compound, space group, theory, compression modulus [GPa]
tetragonal Fe1 Nb4 P1, No. 124, r²SCAN, 194
Zn2AlO2N, Cmc21, r²SCAN, 169
orthorhombic Co2 Hf2 Zn1, No. 71, r²SCAN, 155
monoclinic Sn2P2Se6 (tin selenohypodiphosphate), No. 14, r²SCAN+rVV10, 25
tetragonal Ca1 Ru1 Si1, No. 129, r²SCAN, 73
Y3TlN, Pm-3m, r²SCAN, 93
monoclinic Ag24 P23 Re1 S24, No. 8, r²SCAN, 60
CsMo3Cl7, P-31c, r²SCAN+U+rVV10, 17
tetragonal Cu2 La1 Sb2, No. 129, r²SCAN+rVV10, 83
orthorhombic La1 Pd2 Zn1, No. 62, r²SCAN, 92
tetragonal BaTe3 (barium tritelluride), No. 113, r²SCAN+rVV10, 29
orthorhombic Cu1 In1 S1 Te1, No. 24, r²SCAN, 59
inverse perovskite Ba3PbO, -, r²SCAN+rVV10, 41
spinel cadmium gallate, -, r²SCAN, 182
rhombohedral S1 Sc2 Se1, No. 160, r²SCAN, 97
CrB-type calcium monosilicide, No. 63, r²SCAN, 57